First-principles data

monoclinic ZrO₂(1̄11), bare, reaction Ti(OiPr)4 → Ti(OiPr)3* + OiPr* (dissociative adsorption), computational cell spanning 1.33 nm^2 by r²SCAN+rVV10 (remark: the saddle covers only a later part of the step) => TS bond length of the new Ti-O bond 2.68 angstrom, TS bond length of the new O-Zr bond 2.08 angstrom, saddle-point distance R(Ti···O) of the bond broken in the reaction 2.58 angstrom